First-principles data

AlGaLu2O6 [P21/c] / HSE06 (remark: without LO-TO splitting) / highest-frequency Γ mode without LO–TO splitting 706 cm^-1
CaNdNiTaO6 [P-1] / r²SCAN+U (remark: without LO-TO splitting) / highest-frequency Γ mode without LO–TO splitting 777 cm^-1
HfB2O5 [P21/c] / r2SCAN (remark: without LO-TO splitting) / highest-frequency Γ mode without LO–TO splitting 1153 cm^-1
HfThO4 [P2/c] / r2SCAN (remark: without LO-TO splitting) / highest-frequency Γ mode without LO–TO splitting 695 cm^-1
Sc2Hf2O7 [C2221] / HSE06 (remark: without LO-TO splitting) / highest-frequency Γ mode without LO–TO splitting 852 cm^-1
Ta2HfZnO8 [C2/c] / r2SCAN (remark: without LO-TO splitting) / highest-frequency Γ mode without LO–TO splitting 849 cm^-1
TaErCa2O6 [P21/c] / r2SCAN (remark: without LO-TO splitting) / highest-frequency Γ mode without LO–TO splitting 796 cm^-1
MoLa2O6 [I-42m] / HSE06 (remark: without LO-TO splitting) / highest-frequency Γ mode without LO–TO splitting 982 cm^-1
Al2PbO4 [Cm] / r2SCAN (remark: without LO-TO splitting) / highest-frequency Γ mode without LO–TO splitting 899 cm^-1
Ir2Ba3O9 [P-3m1] / r2SCAN (remark: without LO-TO splitting) / highest-frequency Γ mode without LO–TO splitting 765 cm^-1
Ta2SrO6 [P-31m] / HSE06 (remark: without LO-TO splitting) / highest-frequency Γ mode without LO–TO splitting 781 cm^-1
GaTlNaRbF6 [F-43m] / r2SCAN (remark: without LO-TO splitting) / highest-frequency Γ mode without LO–TO splitting 527 cm^-1
Tb2GaAlO6 [P21/c] / HSE06 (remark: without LO-TO splitting) / highest-frequency Γ mode without LO–TO splitting 715 cm^-1
HfSc2O5 [P-1] / r2SCAN (remark: without LO-TO splitting) / highest-frequency Γ mode without LO–TO splitting 737 cm^-1
SrCa2WO6 [R3] / HSE06 (remark: without LO-TO splitting) / highest-frequency Γ mode without LO–TO splitting 828 cm^-1
BaCaO2 [R-3m] / r2SCAN (remark: without LO-TO splitting) / highest-frequency Γ mode without LO–TO splitting 437 cm^-1